{"formula": "HgPtF6", "sg": "R-3", "xc": "DFT (r2SCAN)", "formation energy [eV per atom]": -1.55}
{"formula": "VIr₃", "sg": "I4/mmm", "xc": "DFT (PBE)", "formation energy [eV per atom]": -0.45}
{"formula": "BaIn", "sg": "Cmcm", "xc": "DFT (r2SCAN)", "magnetic moment per atom [μB/atom]": 0.00}
{"formula": "Ba₃BiO₃I₃", "sg": "P2₁/m", "xc": "hybrid DFT (HSE06)", "calculated band-gap energy [eV]": 4.28}
{"formula": "VO₂F", "sg": "Pmn2₁", "xc": "r²SCAN+U+rVV10", "magnetic moment per atom [μB/atom]": 0.00}
{"formula": "MgIrPdGa", "sg": "F4̄3m", "xc": "DFT (r2SCAN)", "shear modulus of elasticity [GPa]": 33, "Young's modulus [GPa]": 92}
{"formula": "Li2Ti3Br8", "sg": "P3m1", "xc": "DFT (r2SCAN)", "formation energy [eV per atom]": -1.43}
{"formula": "CsNa₁₁Th₆F₃₆", "sg": "R3", "xc": "DFT (r2SCAN)", "incompressibility [GPa]": 44}
{"formula": "NiPtAl₃", "sg": "P3m1", "xc": "DFT (r2SCAN)", "formation energy [eV per atom]": -0.85}
{"formula": "antifluorite Rb₂O", "sg": "Fm3̄m", "case": "start: HSE06", "xc": "derived from G0W0 from HSE06", "ΔE_g (G₀W₀ − HSE06) [eV]": 0.92}
{"formula": "BiSeCl", "sg": "Pnma", "xc": "r²SCAN+rVV10", "volume per atom [Å³/atom]": 27.9}
{"formula": "Li₁₅Gd₂Cu₃", "sg": "P4/mmm", "xc": "r²SCAN+rVV10", "remark": "the magnetic order is undecided", "largest local moment [μ_B]": 7.13, "magnetic polarization J [T]": 0.44, "magnitude of the spin polarization at the Fermi level [%]": 6}